First-principles data

| formula | space group | theory | remark | result |
|---|---|---|---|---|
| VMoO<sub>3</sub> | R3c, #161 | r2SCAN+U | - | calculated band gap 1.5 eV |
| Sn<sub>5</sub>Ge<sub>4</sub> | R-3m, #166 | DFT (r2SCAN) | - | density 5.53 g/cm³; energy above competing phases 38 meV/atom; cohesive energy 3.50 eV/atom; states at Fermi level 0.03 per eV per atom |
| Fe<sub>2</sub>W<sub>2</sub>O<sub>9</sub> | R-3c, #167 | hybrid DFT (HSE06) | - | calculated least direct gap 2.98 eV |
| VTe<sub>2</sub> | Pnnm, #58 | a test of r2SCAN+rVV10's magnetic order (no splitting calculated) | not an altermagnet | mean altermagnetic splitting in HSE06 0.000 eV |
| Sr<sub>5</sub>PtC<sub>2</sub>S<sub>2</sub> | Cm, #8 | DFT (r2SCAN) | - | formation energy -1.2 eV per atom |
| CaYFe<sub>4</sub>Si<sub>4</sub> | P4/mmm, #123 | DFT (r2SCAN) | - | density 4.93 g/cm³; energy above competing phases 19 meV/atom; cohesive energy 4.82 eV/atom; states at Fermi level 0.41 per eV per atom |
| SrCdHf<sub>2</sub>O<sub>6</sub> | Pmn2<sub>1</sub>, #31 | DFT (r2SCAN) | - | volume 13 Å³ per atom |
| (102) K<sub>5</sub>NaHg<sub>3</sub>PbSn<sub>2</sub> surface | Ama2, #40 | r2SCAN+rVV10 | - | surface energy 0.4 J/m² |